Compound	System	Method	Remark	Result
adsorbate-free Ru(0001)	surface Ru atom (bonded to 9 Ru, and to F of the adsorbate; level with the adsorbate-free surface's top heavy atom; one of 4 alike) beside intact adsorbed MoF6, coverage = 0.99/nm2	RPBE ΔSCF on r2SCAN+rVV10 geometries	its lab check passed, but had no case like this; at best metastable, as a reacted form is lower	BE(Ru 3d5/2) relative to the Fermi edge with single-line experimental calibration 279.78 eV; Ru 3d5/2 relative binding energy (substrate line set to zero) -0.22 eV
bare RuAl(110)	surface Ru atom (bonded to 6 Al and 4 Ru, and to Br of the adsorbate; 0.1 Å above the adsorbate-free surface's top heavy atom; one of 2 alike) beside adsorbed atomic Br, coverage 1.00 per nm²	r2SCAN ΔSCF on r2SCAN+rVV10 geometries	its lab check passed, but had no case like this; its calibration, in a metal, may not carry over	BE(Ru 3d5/2) relative to the Fermi edge with single-line experimental calibration 278.74 eV